Calculations on TiNiSi in F-43m with MACE-MPA-0+D3(BJ) (machine-learned potential) yield an aggregate compressional wave velocity V_P of 6.970 km/s, an isotropic aggregate V_S of 3.751 km/s and a θ_D^el of 518.6 K. With DFT (LDA), we obtain for tetragonal Cu₃NbTi in I4mm, #107 (+2.25% shear deformation between [110] and [001]) a magnetization M of 0.0 μ_B/atom. Experimentally, unstrained In2O3 (Ia-3) has a band gap of 2.6 eV. Calculations on corundum-type In₂O₃ in R-3c, #167 (biaxially strained by +2% in the (11-20) plane, cell otherwise fixed) with HSE06@PBE yield a calculated minimum direct band gap of 2.365 eV. With DFT-PBEsol, we obtain for tetragonal GeHfO₈Si₂ in I-4m2, #119 (biaxial ε_∥ = +1%, (110) plane) a relative change in the (110) interplanar spacing of -1.128 %. Calculations on cubic O₇Sc₂Ti₂ in Fd-3m, #227 with HSEsol yield a calculated band gap of 3.8 eV. With DFT-r2SCAN, we obtain for triclinic BaFe₂O₈P₂ in P-1, #2 (uniaxial strain ∥ [010]: +2.4%) a magnetization M of 0.6 μ_B/atom. With PET-OMat-S (machine-learned potential), we obtain for In4NP2Sb in P-4m2 an elastic stiffness constant C44 of 32.11 GPa, a Poisson's ratio (Hill) of 0.319, a Vickers hardness H_V from an empirical formula of 3.691 GPa, an aggregate compressional wave velocity V_P of 4.149 km/s, an isotropic aggregate V_S of 2.139 km/s and a θ_D^el of 242.2 K. Calculations on cubic AlLi₃SrTe₄ in P-43m, #215 with DFT-r2SCAN yield a cell volume per atom of 32 Å³/atom. With rev-vdW-DF2, we obtain for GeBi2Sb2Te7 in P-3m1 (+3% biaxial strain in the (0001) plane) a length of lattice vector a of 4.481 Å, a lattice parameter c of 23.13 Å, a calculated density of 6.716 g cm⁻³, an average nearest-neighbor distance of 3.092 Å, a minimum first-shell distance around Ge of 3.057 Å and a longest Ge–X distance (X = first-shell neighbor) of 3.057 Å. With DFT (LDA), we obtain for Na3Cl2I in P-6m2 a formation energy of -1.7 eV/atom. Calculations on AlBN2 in P3m1 (-3.6% biaxial strain in the (0001) plane, other dimensions held) with DFT-PBEsol yield a calculated minimum direct band gap of 4.989 eV. Calculations on LuCuSSe in I41md with DFT-PBE yield a formation energy of -1.1 eV/atom.